Computed values

Calculations on YAg2SnCl8 (P2/m) with r2SCAN+rVV10 yield a perceptual lightness L* of 37, a colour parameter a* of -3, a CIELAB b* of -6 and a C* of 7.